Crystal  Space group  Case  Method  Remark  Result
Cu₄In  C2/c  Sn substituting for In, 1/6 substitution  DFT (r2SCAN)  -  substitution energy 0.17 eV
IrRhZn₄Si₂  -  slab model of the (112̄0) surface, approx. thickness 8 Å, Pt instead of the outermost Ir  DFT-PBEsol  -  work function 4.74 eV
Sc₈RuCu₂  P1̄  neutral Sc interstitial, 33-atom supercell  optB86b-vdW  -  density of states within about 0.4 eV of the Fermi level 0.942 states/eV per atom
HfNb₂TiO₈  Pm  Se substituting for O (site 4 of 8), 1/16 substitution  DFT (LDA)  -  density of states within about 0.4 eV of the Fermi level 0.178 states/eV per atom
RbScGeBr₆ (112̄0)  P312  3.5 Å thick  sX-LDA  -  calculated band gap 3.33 eV
CuI₂Br (001)  P2₁/m  10.3 Å thick  r²SCAN+D3(BJ)-ATM  -  work function 5.51 eV
Y₄Zn₃Al  Pmmm  neutral Al vacancy, 32-atom supercell  HSEsol  -  density of states within about 0.4 eV of the Fermi level 0.650 states/eV per atom
double perovskite Y₂CoMnO₆ (010)  -  11.1 Å thick  hybrid DFT (HSE06)  -  electron affinity 4.42 eV
calcium digermanide (CaGe₂)  P3̄m1  Y substituting for Ca (7-fold site), 1/12 substitution  DFT (r2SCAN)  -  lattice constant a 3.986 Å; lattice constant c 20.52 Å; mean distance from the doped site to its 7 nearest neighbours 3.020 Å; change in volume per atom -0.516 %
BaPo  Fm-3m  (110) surface, 5.0 Å film  r²SCAN+D4+SOC  doubtful: it includes the strain energy of another functional's geometry  surface energy 0.48 J/m2
zirconium trisulfide (ZrS₃)  P2₁/m  C substituting for S (site 1 of 3), 1/24 substitution  rVV10  -  substitution energy 3.95 eV
Y2IrNi  P4/mmm  neutral Ir-on-Y antisite, 32-atom cell  DFT-PBEsol  -  density of states within about 0.4 eV of the Fermi level 0.662 states/eV per atom
Ba4SbTe2Br  I4/mmm  -  DFT (LDA)  doubtful: it includes the strain energy of another functional's geometry  formation energy -1.71 eV/atom
MnCoGa (110)  I4mm  6.3 Å thick  HSEsol  doubtful: it includes the strain energy of another functional's geometry  surface energy 1.67 J/m2
YNiAl₂ (100)  Cmmm  6.2 Å thick  hybrid DFT (HSE06)  -  calculated band gap 0.00 eV
Cd₂HgSTe₂  I4̄m2  -  HISS  -  calculated widest gap near the Fermi level 1.121 eV; calculated gap between filled and empty levels 1.121 eV